{"formula": "sigma-9 (221)[1-10] symmetric tilt grain boundary in bcc W containing Cl", "case": "most stable site, one solute atom per 0.90 nm²", "xc": "r2SCAN meta-GGA", "closest Cl-W separation at the solute atom [Å]": 2.41, "net Bader charge of the Cl solute [e]": -0.81, "Cl solute Voronoi volume [Å3]": 17.2}